DFT results

r2SCAN ΔSCF on r2SCAN+rVV10 geometries gives a surface In atom (bonded to 4 O; 4.3 Å below the adsorbate-free surface's top heavy atom) beside the adsorbed product of the step O-H* + O-GaMe2* → (O)2GaMe* + CH4 (earlier: GaMe3 binds at O-H and loses Me as CH4) on amorphous InGaZnO4 with 6.9 OH per nm² (coverage 0.86 per nm²) (remark: its lab check passed, but had no case like this; one small patch, and a learned potential made the glass; the surface is metastable, as it has a lower form; its calibration, in a metal, may not carry over; the product may have lower forms) a core-level In 3d5/2 binding energy (from the vacuum level of the adsorbate-free surface, calibrated to one measured line) of 449.27 eV.